According to r2SCAN, ScYAs2 (P4/mmm, #123) has a net magnetization of 0.00 μB/atom.

According to r2SCAN, TaO2I (Cmcm, #63) (remark: without LO-TO splitting) has a highest Γ-point phonon frequency of 789 1/cm.

According to r2SCAN, CoB (Pnma) has a calculated density of 7.67 g/cm3, an E_hull (compound itself excluded from the hull) of -134 meV per atom, an atomization energy per atom of 5.75 eV per atom and a density of states at the Fermi level of 0.11 per eV per atom. In experiments on it, the density is 7.32 g/cm³ (orthorhombic).

At the r2SCAN, of the electrons alone, at long wavelengths level, LaBN2 (P-6, #174) shows a refraction index of 2.396 and a Δn of 0.055.

At the HSE06 level, Rb2Ba2PI3 (R-3m) shows a computed direct band gap of 2.19 eV.

At the r2SCAN level, SrAl2Si2O8 (C2/c) shows a high-frequency dielectric constant of 2.51.

According to r2SCAN, Ge(SeO3)2 (P21/c) has a calculated density of 4.26 g/cm3, an E_hull (compound itself excluded from the hull) of -48 meV per atom and an atomization energy per atom of 4.01 eV per atom. As measured, it has a density of 4.336 g/cm³ (α, monoclinic, single crystal, X-ray density from lattice parameters).

According to an independent-particle absorption spectrum (r2SCAN+rVV10, shifted to HSE06's gap), wurtzite-derived Mg2SbN3 (gap: HSE06, wavelength: 589, thickness: 500) has a computed absorption onset relative to the band gap of 0.24 eV, a variation of the optical absorption onset with polarisation of 0.49 eV, an α(589 nm) of 0.52 per μm, a theoretical maximum solar cell efficiency for a film 500 nm thick of 17.2 %, an index of refraction at 589 nm of 2.42 and a Δn(589 nm) of 0.079.

At the LDA level, Al3Au3Zr10 (Fmm2, #42) shows a formation enthalpy of -0.45 eV per atom.

According to r2SCAN+rVV10, hafnium carbodiimide (C2/c, #15) has a formation enthalpy of -0.62 eV per atom.

At the r2SCAN level, TlAsF6 (R-3) shows a mean atomic volume of 15.2 A^3/atom.

At the r2SCAN level, RuScSb (R-3m, #166) (remark: the magnetic order is undecided) shows a largest atomic magnetic moment of 0.26 μ_B, a saturation magnetization of 0.08 T, an abs((N_↑ − N_↓)/(N_↑ + N_↓)) at EF of 26 % and a magnetic energy difference ΔE = E_other − EFM (lowest-energy other order) of 3 meV per magnetic atom.

According to HSE06, HfMgF6 (R-3, #148) has a computed direct band gap of 9.92 eV.

According to r2SCAN+rVV10, CuLuSrTe3 (Cmcm, #63) has a formation enthalpy of -1.36 eV per atom.

According to r2SCAN, Rh3H8 (I4/mmm) has an electron–phonon coupling constant times mean square phonon energy in r2SCAN of 2544 meV² and an ωln of 53.1 meV.

According to r2SCAN, In4HgPd5 (R-3m, #166) has a net magnetization of 0.00 μB/atom.

According to r2SCAN, orthorhombic InS (Pnnm) has a me* of 0.27 m_e. Measurements on InS (Pnnm) find an electron mass of 0.4 m_e (orthorhombic).

According to r2SCAN, Sn2HfO4 (P21/c, #14) has a net magnetization of 0.00 μB/atom.

According to r2SCAN, TaS (P-6m2) has a formation enthalpy of -0.80 eV per atom.

At the r2SCAN level, WPO4N (P4mm, #99) shows an E_hull (compound itself excluded from the hull) of 33 meV per atom.

According to r2SCAN, for the best-conducting or the mean polarisation, AlY2Ge2 (P4/mbm, #127) has a lowest plasmon energy (best-conducting or mean polarization) of 15.36 eV.

At the PBEsol level, Ti4N5 (I4/m) shows a net magnetization of 0.00 μB/atom.

At the r2SCAN+rVV10 level, HfBBr (P-3m1) shows a mean atomic volume of 16.5 A^3/atom.

At the r2SCAN, harmonic level, Zr3Ni3Sb4 (I-43d) (element: Sb) shows a square root of the one-axis MSD of antimony atoms at 298 K calculated with the r²SCAN functional of 0.069 Å.